Simulation summary

HSE06 run on BaLaTi₂O₆ in P4/mmm, #123, Y incorporated on the Ba sublattice (Y_Ba), 1 out of 4 finished: substitution energy = 1.14 eV
SevenNet-0 (machine-learned potential) run on Sr₂ZnGe₂OS₆ in P-42₁m, #113 finished: energy of formation = -1.28 eV/atom
r2SCAN run on PbO₂ in Pnma, #62, Au incorporated on the Pb sublattice (Au_Pb), 1 out of 8 finished: density of states within about 0.4 eV of the Fermi level = 0.154 states/eV per atom
PBEsol run on Mn₃Cr₅Co in Imm2, #44 finished: volume = 10.9 Å³/atom
optB88-vdW run on SnPt₂S₂Se₄ in Cm, #8 finished: computed widest gap near the Fermi level = 0.561 eV, computed gap between filled and empty levels = 0.561 eV
SOGGA run on MnFe₅Ni₄(110) surface in P4mm, #99, 6.9 Å thick finished: largest spin moment on one atom = 3.796 μB
PBEsol run on GaAl2PSb2 in Imm2, (100) surface, 6.3 Å film (remark: doubtful: the gap is so narrow that the bands may be crossed or inverted) finished: computed band gap = 0.12 eV
GAM run on MoInO4 in Cmmm, (010) surface, 10.2 Å film (remark: doubtful: it includes the strain energy of another functional's geometry) finished: surface energy = 0.50 J/m2